Q: What does r2SCAN molecular dynamics give for the recoil ejection of SiCl from the surface of Si(100)-(2×1), with one Cl on each dimer atom (kick along the outward normal to the group SiCl as a whole, which has 3 Si-Si bonds to the surface and whose Si lies 1.94 Å below the highest atom, 1.18 nm² cell at 0 K, one trajectory after a recoil of 9.525 eV)?
A: The Δz of SiCl at 120.16 fs is 3.53 Å and the Δz of SiCl at 153.35 fs is 4.01 Å.